First-principles data

formula	theory	remark	electron injection barrier [eV]	hole injection barrier [eV]
δ-NbN(100) contact to cubic LaAlO3(110)	r2SCAN+rVV10 with HSE06 band edges	this method failed a lab check: a barrier's change between two metals on one substrate	0.700	4.17